Computed values

Within BSE on r2SCAN, Hg₃Bi₂O₆ [R3̄c] (element: O) is found to have a redshift of the first oxygen K-edge peak from the conduction band onset by the Bethe-Salpeter equation of 1.5 eV and a X-ray linear dichroism (XLD) at the oxygen K edge of 1.32 Mb.